Computed values

- YTeSe$_{2}$O (space group P4/nmm, No. 129): MACE-MPA-0 (machine-learned potential) C$_{44}$ 15.70 GPa, ν (Hill average) 0.301, longitudinal acoustic velocity (polycrystalline average) 3.824 km/s, polycrystalline transverse sound velocity 2.040 km/s, Debye temperature from elastic constants 238.6 K
- KV$_{2}$Br$_{6}$ (space group P$\bar{3}$1m, No. 162), spin-unpolarized: DFT (LDA) (remark: doubtful: it includes the strain energy of another functional's geometry) energy relative to the ferromagnetically initialized configuration 522.2 meV per V atom
- Ti$_{3}$GaC (space group Pm$\bar{3}$m, No. 221): DFT (LDA) bulk elastic modulus 178 GPa
- Sc$_{3}$Pd$_{4}$Zn$_{2}$ (space group C2/m, No. 12): DFT-r2SCAN Debye temperature from elastic constants 285.4 K
- Hf$_{8}$Ir$_{4}$As$_{3}$P (space group Cm, No. 8): PET-OMat-S (machine-learned potential) frequency of the lowest Γ-point optical mode (negative values denote imaginary frequencies) 71.99 cm^-1
- Pt$_{2}$Ni$_{3}$Ge$_{4}$ (space group P3m1, No. 156): MACE-MPA-0 (machine-learned potential) isotropic shear modulus μ (Hill approximation) 44.78 GPa, Young's modulus (Voigt–Reuss–Hill average) 121.5 GPa, C$_{11}$ 195.1 GPa, C$_{12}$ 123.1 GPa, C$_{13}$ 98.27 GPa, C$_{33}$ 239.8 GPa
- V$_{3}$Mo$_{5}$ (space group P4/mmm, No. 123): PET-OMat-S (machine-learned potential) (remark: without LO-TO splitting) highest Γ-point phonon frequency 294 cm^-1
- MoFe$_{2}$Pt (space group I$\bar{4}$m2, No. 119): RPA@PBEsol (remark: doubtful: it includes the strain energy of another functional's geometry) ΔE$_{f}$ -0.09 eV per atom
- 4H-ZnS, +2% [0001] uniaxial strain: DFT-PBEsol E$_{strain}$ 2.763 meV per atom, σ (uniaxial, tension positive) 2.457 GPa
- C$_{9}$H$_{7}$N$_{3}$OSe (space group P$\bar{1}$, No. 2): rVV10 isotropic shear modulus μ (Hill approximation) 5.78 GPa, Young's modulus (Voigt–Reuss–Hill average) 15.32 GPa, ν (Hill average) 0.325
- AuInGeSe$_{4}$ (space group I$\bar{4}$, No. 82): WC (remark: doubtful: the gap is so narrow that the bands may be inverted) m$_{h}$* (harmonic average over directions) 0.087 m₀
- Zn2Pb2SbPAs2 (space group P1): DFT-PBEsol V/N 27.0 Å3/atom
- GaAl$_{5}$SbAs$_{5}$ (space group Pmm2, No. 25), under +1.5% shear between [100] and [010]: B1WC calculated band gap E$_{g}$ 1.72 eV
- Hf$_{3}$Al (space group Pm$\bar{3}$n, No. 223): r²SCAN+SOC electronic density of states near the Fermi level (within about 0.2 eV) 0.902 states/eV per atom
- TiMo2SiN2 (space group P4mm): DFT-PBEsol V/N 11.8 Å3/atom
- VFeCoNi (space group Pmmm, No. 47), with the lattice vectors of VFeCoAg: DFT-r2SCAN (remark: doubtful: it relaxed to a cell whose proportions differ from the given one's by over 8%) electronic density of states near the Fermi level (within about 0.2 eV) 0.586 states/eV per atom, average v$_{F}$ 2.987 10⁵ m/s, spin polarisation near the Fermi level -80.63 %, maximum atom-resolved spin moment 2.898 μ_B, atomic orbital magnetic moment (most magnetic element) 0.057 μ_B
- α-Zn$_{3}$P$_{2}$, +1.2% [001] uniaxial strain: PBE0@PBE calculated lowest direct band-gap energy E$_{dir}$ 1.824 eV; vs expt.: unstrained Zn3P2 (P42/nmc): band gap 1.5 eV (300 K, direct)
- CCl2F3I (space group Cmce), -1.2% uniaxial strain along [001]: SOGGA11-X calculated band gap E$_{g}$ 5.37 eV
- GeAs$_{2}$O$_{7}$ (space group P6$_{3}$/m, No. 176): SevenNet-0+D3(BJ) (machine-learned potential) frequency of the lowest Γ-point optical mode (negative values denote imaginary frequencies) -25.41 cm^-1
- perovskite ScVO$_{3}$, -0.5% [010] uniaxial strain: DFT-HSE06 maximum atom-resolved spin moment 1.613 μ_B
- Ga$_{5}$N$_{3}$PAs (space group R3m, No. 160): DFT-r2SCAN V/N 15.1 Å3/atom
- ZnNi$_{5}$ (space group R32, No. 155): DFT-PBEsol ΔE$_{f}$ -0.06 eV per atom
- LaScOSe$_{2}$ (space group P4/nmm, No. 129): revTPSS ΔE$_{f}$ -2.43 eV per atom
- C$_{8}$H$_{6}$N$_{2}$O$_{2}$S$_{4}$ (space group P$\bar{1}$, No. 2): rVV10 ΔE$_{f}$ -0.22 eV per atom